SiF3(a) → SiF2(a) + F(a) on the Mo(110) facet was studied in harmonic transition-state theory on r2SCAN+rVV10//rev-vdW-DF2 (remark: the same calculation in rev-vdW-DF2 missed its lab check on barriers), where its log₁₀ of the forward rate constant k_f (s⁻¹) at 200 °C equals 6.5, its log₁₀ of the forward rate constant k_f (s⁻¹) at 300 °C equals 7.6, its log₁₀ of the forward rate constant k_f (s⁻¹) at 400 °C equals 8.4 and its log10 k_b (s⁻¹ per site, unit coverages) at 300 °C equals 9.1.
A Zn atom (bonded to 4 O; 3.46 Å from the defect) at an O vacancy holding one H (charge +1; as H on metal; the missing O was bonded to 2 In and 1 Zn; nearest metals In at 1.9 Å, In at 2.0 Å, In at 3.2 Å, Zn at 3.4 Å and In at 3.4 Å) in amorphous InGaZnO4 with a low mass density of 5.53 g cm⁻³ was studied in HSE06 on r2SCAN geometries (remark: such values missed their lab check; a learned potential made the glass; includes a lasting rearrangement of the glass), where its ⁶⁷Zn NQCC (C_Q) equals -33.4 MHz.
the reaction Ni(CH2CHCH2)(Cp)* + H* → Ni(CH2CHCH2)* + CpH* on Ni-terminated δ-Ni2Si(100) (axes b < a < c) was studied in optB88-vdW//rev-vdW-DF2 (remark: the same calculation in rev-vdW-DF2 missed its lab check), where its E_act vs. separately adsorbed reactants equals 0.66 eV.
An ordered monolayer of the carboxylic acid C12H24O2 (R-COOH → RCOO* + H*, R = undecyl, H* on a surface anion) on clean (111) facet of Cu2O (areal density 3.23 nm⁻², 1-molecule supercell) was studied in rev-vdW-DF2 (remark: this kind of calculation missed its lab check; a non-stoichiometric surface may be more stable; protons moved, so the layer isn't quite the equation's product; includes a rearrangement of the surface), where its SAM thickness (uncoated surface's top atom to molecules' top atom, H atoms excluded) equals 11.1 angstrom.